DFT results

BLYP run on Cl6In2RbTi [R3] finished: total magnetic moment per atom = 0.10 μB per atom
r2SCAN meta-GGA run on L10 MnPt, under biaxial strain of +3% in the (100) plane finished: total magnetic moment per atom = 0.00 μB per atom
HSE06 hybrid DFT run on CrH6Rb3 [Fm-3m] finished: total magnetic moment per atom = 0.30 μB per atom
LDA (VWN) run on InNi2Pd [P4/mmm] finished: total magnetic moment per atom = 0.10 μB per atom
DFT (PBEsol) run on CoTi [P4/mmm], lattice parameters set to TiIr values finished: total magnetic moment per atom = 0.00 μB per atom
DFT-LDA run on AgCr2S4 [Fd-3m], noncollinear tetrahedral spin configuration finished: total magnetic moment per atom = 0.00 μB per atom
WC run on Ba3SrFe2Se9 [P3m1] (remark: not the ground state) finished: total magnetic moment per atom = 0.00 μB per atom
DFT (PBEsol) run on CoNa2Se2 [Ibam], 120° spiral magnetic order finished: total magnetic moment per atom = 0.00 μB per atom
r²SCAN-L run on Ba2FeF6 [I4/mmm], spins ferromagnetic finished: total magnetic moment per atom = 0.44 μB per atom
PBEsol+U run on infinite-layer LaNiO2, at p = 10 GPa finished: total magnetic moment per atom = 0.23 μB per atom
AM05 run on CoCuTi4 [P4/mmm] finished: total magnetic moment per atom = 0.03 μB per atom
r²SCAN+SOC run on F6MoRa [R-3m], under biaxial strain of -1% in the (11-20) plane finished: total magnetic moment per atom = 0.25 μB per atom
DFT (PBEsol) run on Fe4Mn4Ni [I4/mmm] finished: total magnetic moment per atom = 1.22 μB per atom
r2SCAN meta-GGA run on CuFe2Ru9 [P4/mmm], under biaxial strain of +1.5% in the (001) plane (remark: doubtful) finished: total magnetic moment per atom = 0.10 μB per atom
revTPSS run on Co2Fe3Ni [P-3m1] finished: total magnetic moment per atom = 2.13 μB per atom
HISS run on AgCo8NiPt2 [P2/m], ε_[010] = +1%, uniaxial finished: total magnetic moment per atom = 1.46 μB per atom